NbVCSe₂ (P3m1); r²SCAN+rVV10; λ at the reflectance dip 400 nm; R at the reflectance dip 42 %
La₃Pt₄P₄ (Immm); r2SCAN; λ at the reflectance dip 430 nm; R at the reflectance dip 37 %
Hf₂MoRu (P4/mmm); r2SCAN; λ at the reflectance dip 430 nm; R at the reflectance dip 43 %
PdPtAgSb (F-43m); r2SCAN; λ at the reflectance dip 640 nm; R at the reflectance dip 33 %
Sc₂ZrZn₅ (I4/mmm); r2SCAN; λ at the reflectance dip 440 nm; R at the reflectance dip 48 %
Ba₂Mg₄GaGe₃ (P4̄m2); r2SCAN; λ at the reflectance dip 620 nm; R at the reflectance dip 36 %
La₂MgGa₃Al₄ (P4̄m2); r2SCAN; λ at the reflectance dip 600 nm; R at the reflectance dip 56 %
Y2RuGa4Ge2 (I4/mmm); r2SCAN; λ at the reflectance dip 470 nm; R at the reflectance dip 42 %
TaBS (R-3m); r²SCAN+rVV10; λ at the reflectance dip 500 nm; R at the reflectance dip 35 %
Bi₂O₂(BO₃) (Cmc2₁); r2SCAN; λ at the reflectance dip 610 nm; R at the reflectance dip 10 %
Ac₄Ir₂Se (R3̄m); r²SCAN+rVV10; λ at the reflectance dip 540 nm; R at the reflectance dip 29 %
Y₂ScAg (Imm2); r2SCAN; λ at the reflectance dip 630 nm; R at the reflectance dip 46 %